Calculated properties

formula; case; theory; remark; Al-H bond length in the transition state (breaking bond) [Å]; ν_imag of the transition state (magnitude, slab frozen) [cm^-1]; q_Bader(ads) at the TS [e]; E_ZPE(TS) − E_ZPE(IS) [eV]
H loss from adsorbed AlH(CH3)2 to give Al(CH3)2* and H* on the Al/Ir termination of IrAl(110) after preadsorption of 7.8 CH3/nm²; 1.02 nm² cell; rev-vdW-DF2; "the surface itself rearranges; the layer rearranges into a higher form than its reference, and a lower one may exist"; 2.46; 456; 0.74; 0.03
reaction AlH3(N(CH3)3)* → AlH2(N(CH3)3)* + H* on Al/Ni-terminated NiAl(110) precovered with 0.6 iPr-amd per nm²; 1.64 nm² cell, iPr-amd: N,N'-diisopropylacetamidinate; rev-vdW-DF2; -; 2.40; 272; 0.34; -0.05
reaction AlH3(N(CH3)3)* → AlH2(N(CH3)3)* + H* on Al-terminated Al3Ti(110) precovered with 15.0 F per nm²; 1.4 nm² cell; rev-vdW-DF2; "the layer has a lower arrangement that the search missed; the barrier may be far too high, as the path may not begin at the reactant's lowest pose; the surface itself rearranges; counts from the reactant's rearranged layer; the top may be too high, as its layer is in a higher form than the reactant's; may include a further rebuilding of the surface"; 2.40; 90; 0.10; -0.05